Computed values

According to HISS + one-dimensional multiphonon theory with HSE06 coupling, a complex of indium on a lattice site and gold on a lattice site (In_Si–Au_Si) in diamond cubic Si (spin state with total moment 2 μB for defect charge 0 and 1 μB for defect charge -1) (remark: the spin is unsure; from an extrapolated curve; other routes probably dominate; such values missed their lab check badly, and real capture can be far faster) has a direct non-radiative multiphonon capture cross-section for electrons at 300 K, defect initially in charge state 0 of 2.6e-21 cm².